First-principles data

crystal & system & method & remark & result \\
\hline
SiO adsorbed on Ru(0001) & - & RPBE//rev-vdW-DF2 & the same calculation in rev-vdW-DF2 missed its lab check & chemisorption or physisorption energy (negative if bound) -2.14 eV; formation energy referenced to gas-phase H₂O, SiH₄ and H₂ -0.79 eV \\
O3 adsorbed on α-quartz SiO2(0001) with 9.7 geminal silanols per nm² & coverage 0.70 per nm², intact & ωB97M-V//r2SCAN+rVV10 & the same calculation in r2SCAN+rVV10 missed its lab check & E_slab+ads − E_slab − E_ads,free -0.20 eV \\
C₂H₂* on CO-precovered Rh(111), 6.0 CO nm⁻² & 1.01 nm² cell & rev-vdW-DF2 & this method missed its lab check on clean surfaces & chemisorption or physisorption energy (negative if bound) -2.83 eV; ΔΔE_ads vs. clean surface (positive = weaker binding) 0.03 eV \\
SiMe3F adsorbed on bare Co(0001) & coverage 1.19 per nm², intact & r2SCAN+rVV10 & this method missed its lab check; at best metastable, as a reacted form is lower in r2SCAN+rVV10 & E_slab+ads − E_slab − E_ads,free -0.54 eV \\